Computed values

We ran r²SCAN+rVV10 on initially bare W(110), after adsorbing 10.6 Br per nm² (0.85 nm² cell) (remark: from a provisional projection) and found that its mean Br-W ICOHP for added Br bonded to 3 W is -2.37 eV and its ⟨ICOBI⟩(Br–W), added Br, CN_W = 3 is 0.36.